Simulation summary

Task: estimate the DFT (LDA) result for tetragonal (P42/nmc) HfO2 with Mg on 6.25% of the cation sites and compensating vacancies on 3.12% of the O sites (clamped to the polar phase's (111) plane at +2% biaxial strain, in its own lowest orientation, one quasi-random Hf30Mg2O62 cell) (remark: the same calculation in r2SCAN+rVV10 missed its lab check; the tetragonal cell is distorted, and is tetragonal only on average).
Answer: orientationally averaged static dielectric constant, clamped cell 26.8, static ε^S33 in the film frame, fourfold axis at ~55° to the film normal 22.4, smallest eigenvalue of the static εr tensor at zero strain change 19.8, ε2^S (static, ε1^S ≤ ε2^S ≤ ε3^S, principal values) 28.1 and highest principal static relative permittivity at constant strain 32.5

Task: estimate the DFT-r2SCAN result for monoclinic (P21/c) ZrO2 with N on 3.12% of the anion sites and H on 3.12% of the anion sites (stress-free, Zr32O60N2H2 cell).
Answer: orientationally averaged static dielectric constant, clamped cell 19.9, smallest eigenvalue of the static εr tensor at zero strain change 16.9, ε2^S (static, ε1^S ≤ ε2^S ≤ ε3^S, principal values) 20.9 and highest principal static relative permittivity at constant strain 21.8